{"formula": "ferberite (FeWO4)", "sg": "P2/c", "case": "(001) surface, 7.4 Å film", "xc": "PBEsol", "net moment [μB per atom]": 0.67}
{"formula": "Zn2ZrGe2(001) slab", "sg": "Cmcm", "case": "thickness t = 5.7 Å", "xc": "PBEsol", "remark": "doubtful", "density of states within about 0.2 eV of the Fermi level [states/eV per atom]": 0.531}